Calculated properties

formula	space group	method	result
La2SiAs	#63	r2SCAN+rVV10	mean Bader charge (La) 1.48 e; mean Bader charge (Si) -1.20 e; mean Bader charge (As) -1.76 e
Ga2In3Ca2	#12	r2SCAN meta-GGA	mean Bader charge (Ca) 1.35 e; mean Bader charge (In) -0.38 e; mean Bader charge (Ga) -0.78 e
LaZrIr	P4/nmm	r2SCAN meta-GGA	mean Bader charge (La) 1.16 e; mean Bader charge (Zr) 1.42 e; mean Bader charge (Ir) -2.59 e
AuLa3N	#63	r2SCAN+rVV10	mean Bader charge (La) 1.24 e; mean Bader charge (Au) -1.91 e; mean Bader charge (N) -1.80 e